Calculations on Sr3CuNb2O9 (strontium copper niobium oxide) (C2/m) with DFT (r2SCAN) yield a K/G of 2.11, a longitudinal wave velocity of 6.48 km/s, a shear-wave speed cs of 3.49 km/s, a mean sound velocity vm of 3.90 km/s, a ΘD of 494 K and a minimum phonon thermal conductivity of 1.4 W/m-K.

Calculations on MoBe12 intermetallic (I4/mmm) with DFT (r2SCAN) (remark: metallic, and in good metals electrons carry most of the heat) yield a K/G of 0.88, a longitudinal wave velocity of 10.8 km/s, a shear-wave speed cs of 7.27 km/s, a mean sound velocity vm of 7.94 km/s, a ΘD of 1163 K and a minimum phonon thermal conductivity of 3.4 W/m-K.

Calculations on BiBa4Te2Br (I4/mmm) with r2SCAN+rVV10 yield a K/G of 1.73, a longitudinal wave velocity of 3.11 km/s, a shear-wave speed cs of 1.78 km/s, a mean sound velocity vm of 1.98 km/s, a ΘD of 168 K and a minimum phonon thermal conductivity of 0.30 W/m-K.

Calculations on CaBiO3 (calcium bismuth oxide) (R-3) with DFT (r2SCAN) yield a K/G of 2.27, a longitudinal wave velocity of 4.95 km/s, a shear-wave speed cs of 2.61 km/s, a mean sound velocity vm of 2.92 km/s, a ΘD of 351 K and a minimum phonon thermal conductivity of 0.93 W/m-K.